DFT results

C_Si substitutional defect at the Σ11 (113) symmetric [1-10]-tilt grain boundary in fluorite NiSi2, Si-site substitution, d = 0.7 Å from the GB plane, GB area per solute 0.72 nm²; DFT-r2SCAN (remark: not checked against measurements; the solute relaxes over 1 Å off that site); ΔE_seg from a substitutional site in bulk NiSi2 (negative = attractive) -0.33 eV
B substituting for Si at the coincidence interface of Si-terminated NiSi2(111) with Ti-terminated TiN(111), 1 solute per 0.88 nm², 7:12 surface unit cell match, twist angle 10.9°, TiN strain -2.8% and -2.8%; RPBE (remark: not checked against measurements; an idealized interface, with no sites tried inside the TiN); energy of the solute at its most stable segregation site minus that on a substitutional site in bulk NiSi2 -0.91 eV
Cl substituting for Si at the metastable form of the coincidence interface of Si-terminated NiSi2(111) with O-terminated α-quartz SiO2(0001), solute in place of Si, 1.3 Å away from the interface plane, areal density one solute per 0.88 nm², 7:4 cell matching, rotation angle 19.1°, SiO2 in-plane strains of 2.4% and 2.4%; DFT-r2SCAN (remark: not checked against measurements; an idealized interface, with no sites tried inside the SiO2; the partner has distorted; the clean interface may be only metastable; the solute relaxes over 1 Å off that site); ΔE_seg from a substitutional site in bulk NiSi2 (negative = attractive) -2.00 eV